Q: What does LDA give for WMo3TeS4Se3 in Pm (remark: doubtful: it includes the strain energy of another functional's geometry)?
A: The formation energy from the elements is -0.82 eV atom⁻¹.

Task: estimate the LDA result for the (1 0 0) facet of Pd2Ni3 in C2/m (11.2 Å thick).
Answer: vacuum work function 5.10 eV